GGA-PBE predicts that Al2 Mo1 O6 (P4<sub>2</sub>/mnm, No. 136) has a density of 4.599 g/cm³, a mean distance to the nearest neighbour of 1.900 Å, a lattice constant a of 4.536 Å, a lattice constant c of 8.631 Å and a mean distance from the Al site to its 6 nearest neighbours of 1.924 Å.
r²SCAN predicts that Ru5 Ti1 W4 (P4/mmm, No. 123) (+1.6% (001) biaxial strain) has a strain normal to the (001) plane of -1.620 %.